Within DFT (r2SCAN), Cs2RbSbF6 (R3) is found to have a formation energy of -2.80 eV/atom.
TaMo$_{4}$ (I4/mmm) was studied in HSE12s, where its calculated band gap equals 0.00 eV.
Hf$_{3}$SnO$_{8}$ (P-43m) was studied in HSE06+BSE, where its refractive index at 589 nm with excitons equals 2.223.
Within DFT (r2SCAN), AgPt$_{2}$Zn$_{2}$Ga$_{2}$ (R-3m) is found to have a phonon-limited resistivity at 300 K of 11.7 μΩ cm.
ordered Mg$_{0.5}$Zn$_{0.5}$O (R3m) (under biaxial strain of +1.2% in the (10-10) plane) was studied in DFT (PBEsol), where its volume equals 12.0 Å³/atom.
Within DFT-LDA, ordered Ta$_{0.75}$Nb$_{0.25}$Rh (I4/mmm) is found to have a density of states within about 0.2 eV of the Fermi level of 0.752 states/eV per atom.
Within optB88-vdW, ZnScAsSe (R3m) is found to have a formation energy of -0.81 eV/atom.
Within DFT (PBEsol), TaRu$_{4}$CN$_{4}$ (P3m1) (remark: without LO-TO splitting) is found to have a highest zone-center phonon frequency of 622 cm-1.
Cd$_{2}$Zn$_{5}$Se$_{7}$ (R3m) was studied in Stillinger-Weber (force field) (remark: without LO-TO splitting), where its highest zone-center phonon frequency equals 329 cm-1.
ordered PdIn$_{0.5}$Ga$_{0.5}$ (Fm-3m) was studied in SevenNet-0 (machine-learned potential), where its formation energy equals -0.53 eV/atom.
ordered Ga$_{0.4}$Al$_{0.6}$P$_{0.2}$Sb$_{0.8}$ (R3m) ([0001]–[11-20] shear strain: +1.5%) was studied in DFT (r2SCAN) (remark: without LO-TO splitting), where its highest zone-center phonon frequency equals 419 cm-1.
BaHfAu$_{2}$Ga$_{2}$ (Amm2) was studied in SevenNet-l3i5 (machine-learned potential), where its volume equals 23.7 Å³/atom.